Simulation summary

As on the Si site at the (113) twin boundary in C54 TiSi₂, one solute per 0.72 nm² of boundary, lattice parameters ordered a < b < c / PBEsol (remark: not checked against measurements; the fracture surfaces are metastable) / Rice-Wang change in the work of separation per solute atom (negative if embrittling) (solute left where the cleavage finds it): -0.81 eV
P impurity at the Σ5 (210)[001] symmetric tilt grain boundary in face-centered cubic Ir, solute concentration at the boundary of 1 atom/0.83 nm² / RPBE (remark: only its sign in r2SCAN was checked against measurements; the fracture surfaces are metastable) / Rice-Wang change in the work of separation per solute atom (negative if embrittling) (solute left where the cleavage finds it): -1.40 eV
phosphorus substituted for scandium at the coincidence interface of Al₃Sc(111) and oxygen-terminated alpha-quartz SiO₂(0001), one solute per 0.87 nm² of interface, lattice-matched at 3:4 surface cells with a 30° twist, mismatch strain of 1.7% and 1.7% taken up by SiO₂ / RPBE (remark: the same calculation in r2SCAN missed its lab check; an idealized interface, with no sites tried inside the SiO2; the partner has distorted; a lower structure may exist; the conductor would break within itself first; the fracture surfaces are metastable; the bare oxygen-rich face may have a lower form) / Rice-Wang change in the work of separation per solute atom (negative if embrittling) (solute on the Al3Sc fracture surface): -0.12 eV
K-doped Σ9 (221)[11̄0] symmetric tilt grain boundary of fcc Au, solute concentration at the boundary of 1 atom/0.77 nm² / RPBE (remark: only its sign in r2SCAN was checked against measurements) / Rice-Wang change in the work of separation per solute atom (negative if embrittling) (solute at its most stable site on either fracture surface): -1.39 eV